Computed values

crystal & system & method & remark & result \\
\hline
aqueous cleavage of the Si-O bond of Si(CH2SiH3)(OH)2-OSiH3 (a cluster model of a low-k film or a silane's monolayer) by OH⁻ & associative pathway, 3 additional explicit waters, etchant concentration 1 mol/L & ωB97M-V/SMD//B3LYP-D4 & this method missed its lab check & electronic energy ΔE of the prereaction complex referenced to the free reactants -85.5 kJ mol⁻¹; ΔE_elec of TS1 (Si-O formation) vs. separated reactants -33.2 kJ mol⁻¹; ΔEel(separated reactants → intermediate adduct) -65.2 kJ mol⁻¹; ΔE(TS2, Si–O cleavage) relative to separated reactants -48.7 kJ mol⁻¹; ΔEel(separated reactants → product complex) -87.0 kJ mol⁻¹ \\
Si–N bond cleavage by aqueous H2F3⁻ in the silicon nitride cluster model Si(OH)3-N(SiH3)2 & associative pathway, 3 additional explicit waters, etchant concentration 1 mol/L & ωB97M-V/SMD//B3LYP-D4 & this method missed its lab check & electronic energy ΔE of the prereaction complex referenced to the free reactants -63.1 kJ mol⁻¹; ΔE_elec of TS1 (Si-F formation) vs. separated reactants -23.4 kJ mol⁻¹; ΔEel (separated reactants → INT1 adduct) -44.2 kJ mol⁻¹; electronic energy of TS2 (H transfer) relative to the separated reactants -29.2 kJ mol⁻¹; ΔE_elec of INT2 (adduct) vs. separated reactants -65.5 kJ mol⁻¹; ΔEel of the Si–N bond-breaking transition state TS3 vs. separated reactants -64.4 kJ mol⁻¹ \\
aqueous reaction of H2O2 with Ge(OH)3-GeH3 (a model cluster for germanium) that oxidizes the Ge–Ge bond & multistep oxidation in 1 M etchant with 3 extra explicit solvent waters & ωB97M-V/SMD//B3LYP-D4 & this method missed its lab check & electronic energy ΔE of the prereaction complex referenced to the free reactants -44.6 kJ mol⁻¹; electronic energy of the first transition structure (Ge–O formation accompanied by 2 H transfers) measured from the reactants at infinite separation 22.8 kJ mol⁻¹; ΔEel(separated reactants → intermediate adduct) 17.6 kJ mol⁻¹; electronic energy of the second transition state relative to the separated reactants (Ge-O forms, Ge-Ge breaks and O-O breaks) 61.8 kJ/mol; ΔEel(separated reactants → product complex) -417.0 kJ mol⁻¹ \\
aqueous Si-O scission with H2SO4 as the etching species (Si(OSiH3)2(OH)-OSiH3 cluster for SiO2) & extra explicit H2O: 3, etchant: 1 mol/L, preassociated, mechanism: associative & ωB97M-V/SMD//B3LYP-D4 & this method missed its lab check & electronic energy ΔE of the prereaction complex referenced to the free reactants -45.4 kJ mol⁻¹; E_elec rel. to isolated reactants (TS1, Si-O formation/H transfer) -1.8 kJ mol⁻¹; ΔEel(separated reactants → intermediate adduct) -13.0 kJ mol⁻¹; ΔE(TS2, Si–O cleavage) relative to separated reactants -8.1 kJ mol⁻¹; ΔEel(separated reactants → product complex) -33.7 kJ mol⁻¹ \\
reaction of the F⁻ anion with the silicon nitride model compound Si(NH2)2F-NHSiH3 to break the Si–N bond under aqueous conditions & associative pathway, 4 additional explicit waters, etchant concentration 1 mol/L & ωB97M-V/SMD//B3LYP-D4 & this method missed its lab check & electronic energy ΔE of the prereaction complex referenced to the free reactants -46.4 kJ mol⁻¹; E_elec rel. to isolated reactants (TS1, Si-O formation/H transfer) -10.6 kJ mol⁻¹; ΔEel (separated reactants → INT1 adduct) -25.2 kJ mol⁻¹; electronic energy of the second saddle point (2 H transferred) relative to the separated-reactant asymptote -3.8 kJ mol⁻¹; ΔE_elec of INT2 (adduct) vs. separated reactants -97.2 kJ mol⁻¹; TS3 electronic energy referenced to the free reactants (Si-F bond-forming step) -29.7 kJ mol⁻¹ \\
the aqueous cleavage of the Si-Si bond of SiH3-SiH3 (a cluster model of silicon) by water (helped by ethylenediamine) & 3 further explicit waters, etchant at 1 mol/L, associative path & ωB97M-V/SMD//B3LYP-D4 & this method missed its lab check & electronic energy ΔE of the prereaction complex referenced to the free reactants -16.8 kJ mol⁻¹; E_elec rel. to isolated reactants (TS1, Si-O formation/H transfer) 14.7 kJ mol⁻¹; ΔEel (separated reactants → INT1 adduct) 5.5 kJ mol⁻¹; electronic energy of the second transition state (Si–Si bond breaking) with respect to the isolated reactants 15.1 kJ mol⁻¹; electronic energy of IM2 (bond cleaved, new group attached to the centre) with respect to the isolated reactants 1.9 kJ mol⁻¹; relative electronic energy of TS3 (H transfer, separated reactants set to zero) 6.6 kJ mol⁻¹ \\
Ge–Te oxidation by Br2(aq) in GeTe modeled as the GeH2(OH)-TeGeH3 cluster & multistep oxidation in 1 M etchant with 3 extra explicit solvent waters & ωB97M-V/SMD//B3LYP-D4 & this method missed its lab check & electronic energy ΔE of the prereaction complex referenced to the free reactants -22.4 kJ mol⁻¹; ΔE_elec of TS1 (Te-Br formation) vs. separated reactants -41.4 kJ mol⁻¹; electronic energy of the intermediate relative to the separated reactants (with the bond whole) -121.4 kJ/mol; ΔEel(separated reactants → product complex) -215.9 kJ mol⁻¹ \\
SiON wet-etch step in which HF2⁻ cleaves the Si-N bond of the model cluster Si(OSiH3)(NH2)2-NHSiH3 in water & associative pathway, 3 additional explicit waters, etchant concentration 1 mol/L & ωB97M-V/SMD//B3LYP-D4 & this method missed its lab check & electronic energy ΔE of the prereaction complex referenced to the free reactants -42.9 kJ mol⁻¹; ΔE_elec of TS1 (Si-F formation) vs. separated reactants -36.8 kJ mol⁻¹; ΔEel (separated reactants → INT1 adduct) -114.7 kJ mol⁻¹; electronic energy of TS2 (H transfer) relative to the separated reactants -28.2 kJ mol⁻¹; ΔE_elec of INT2 (adduct) vs. separated reactants -31.3 kJ mol⁻¹; relative electronic energy of TS3 (H transfer, separated reactants set to zero) -26.6 kJ mol⁻¹ \\
Si–N bond cleavage in the silicon nitride cluster model SiF3-NHSiH3 by two HF molecules in aqueous solution & extra explicit H2O: 3, etchant: 1 mol/L, preassociated, mechanism: associative & ωB97M-V/SMD//B3LYP-D4 & this method missed its lab check & electronic energy ΔE of the prereaction complex referenced to the free reactants -21.6 kJ mol⁻¹; E_elec rel. to isolated reactants (TS1, Si-F formation/H transfer) -23.3 kJ mol⁻¹; ΔEel (separated reactants → INT1 adduct) -62.1 kJ mol⁻¹; electronic energy of TS2 (H transfer) relative to the separated reactants -59.8 kJ mol⁻¹; ΔE_elec of INT2 (adduct) vs. separated reactants -83.9 kJ mol⁻¹; electronic energy of the third transition state relative to the separated reactants (Si-F forms and H transfer) -79.5 kJ/mol \\
neutral Ga–P bond hydrolysis in Ga(OH)2(H2O)–PH2 (GaP cluster model) in water & hydrolysis in pure water, 2 additional explicit water molecules & ωB97M-V/SMD//B3LYP-D4 & this method missed its lab check; includes the metal's uptake of water; the metal may hold too few waters & electronic energy ΔE of the prereaction complex referenced to the free reactants -61.5 kJ mol⁻¹; electronic energy of the first transition state relative to the separated reactants (H transfer) 20.9 kJ/mol; electronic energy of the intermediate relative to the separated reactants (with the bond whole and no new group other than water on the metal) -29.4 kJ/mol; ΔE(TS2, Ga–P cleavage) relative to separated reactants -41.0 kJ mol⁻¹; ΔEel(separated reactants → product complex) -46.6 kJ mol⁻¹ \\
aqueous-phase scission of the Si-C linkage by HF in the SiF3-CH3 cluster representing a low-κ SiCOH dielectric & associative pathway, 6 additional explicit waters, etchant concentration 1 mol/L & ωB97M-V/SMD//B3LYP-D4 & this method missed its lab check & electronic energy ΔE of the prereaction complex referenced to the free reactants -21.1 kJ mol⁻¹; E_elec rel. to isolated reactants (TS1, Si-F formation/H transfer) -17.1 kJ mol⁻¹; ΔEel (separated reactants → INT1 adduct) -52.1 kJ mol⁻¹; relative electronic energy of TS2 (Si–O bond forming, separated reactants = 0) -6.8 kJ mol⁻¹; ΔE_elec of INT2 (adduct) vs. separated reactants -32.9 kJ mol⁻¹; E_elec of the Si–C cleavage/H-transfer transition state TS3 relative to the sum of the isolated reactant energies 74.9 kJ mol⁻¹ \\
the aqueous cleavage of the Si-O bond of Si(OSiH3)F2-OSiH3 (a cluster model of SiO2) by water (helped by H2SO4) & 3 further explicit waters, etchant at 1 mol/L, its parts already together, associative path & ωB97M-V/SMD//B3LYP-D4 & this method missed its lab check & electronic energy ΔE of the prereaction complex referenced to the free reactants -33.2 kJ mol⁻¹; ΔE_elec of TS1 (Si-O formation) vs. separated reactants -11.1 kJ mol⁻¹; ΔEel (separated reactants → INT1 adduct) -27.6 kJ mol⁻¹; electronic energy of the second saddle point (2 H transferred) relative to the separated-reactant asymptote 0.9 kJ mol⁻¹; ΔE_elec of INT2 (adduct) vs. separated reactants -19.0 kJ mol⁻¹; ΔEel of the Si–O bond-breaking transition state TS3 vs. separated reactants -12.6 kJ mol⁻¹ \\